Calculated properties

Si, Bi–vacancy pair, charge -1, spin 1, about C3v symmetry, nucleus: Si with 3 Si at 2.34 Å and 1 Bi at 2.71 Å, 4.51 Å from the atom with the most spin, mean of 3 alike
functional: PBEsol on HSE06 geometries
remark: the isotropic part lacks core polarization
isotropic ²⁹Si hyperfine coupling a: -10.7 MHz
axial ²⁹Si hyperfine coupling b (A∥ = a + 2b): -2.80 MHz

4H-SiC, Re substituting for Si, 4H polytype, charge +2, spin 1/2, on the quasi-cubic site of Si, about C1 symmetry, nucleus: Si with 4 C at 1.86 to 1.93 Å, 3.11 Å from the atom with the most spin
functional: r2SCAN on HSE06 geometries
remark: the isotropic part lacks core polarization
isotropic ²⁹Si hyperfine coupling a: -33.9 MHz
axial ²⁹Si hyperfine coupling b (A∥ = a + 2b): -2.79 MHz